Calculated properties

- SnCuSm [P63mc, no. 186]: hybrid DFT (HSE06) intrinsic a-axis conductivity normalised by the relaxation time τ at room temperature 100 ×10¹⁸ per Ω m s, intrinsic a-axis conductivity normalised by the relaxation time τ at 600 K 100 ×10¹⁸ per Ω m s, intrinsic a-axis conductivity normalised by the relaxation time τ at 900 K 110 ×10¹⁸ per Ω m s, intrinsic c-axis conductivity normalised by the relaxation time τ at room temperature 35 ×10¹⁸ per Ω m s, intrinsic c-axis conductivity normalised by the relaxation time τ at 600 K 37 ×10¹⁸ per Ω m s, intrinsic c-axis conductivity normalised by the relaxation time τ at 900 K 39 ×10¹⁸ per Ω m s
- Al3AsTe3 [Cm, no. 8]: HSE06 with spin–orbit coupling electrical conductivity per relaxation time σ/τ of the undoped material in its most conductive direction at 600 K 0.00025 ×10¹⁸ per Ω m s, electrical conductivity per relaxation time σ/τ of the undoped material in its most conductive direction at 900 K 0.018 ×10¹⁸ per Ω m s, σ2/τ (undoped, 600 K) 0.00021 ×10¹⁸ per Ω m s, σ2/τ (undoped, 900 K) 0.014 ×10¹⁸ per Ω m s, σ/τ (no doping, third principal direction, T = 600 K) 6.1e-05 ×10¹⁸ per Ω m s, σ/τ (no doping, third principal direction, T = 900 K) 0.0041 ×10¹⁸ per Ω m s